Calculations on TiVC (P3m1) with MACE-MPA-0 (machine-learned potential) yield a shear modulus (Hill average) of 71.36 GPa, a Young's modulus (Hill average) of 191.4 GPa, an elastic constant C11 of 341.9 GPa, an elastic constant C12 of 115.7 GPa, an elastic constant C13 of 130.1 GPa and an elastic constant C33 of 379.6 GPa.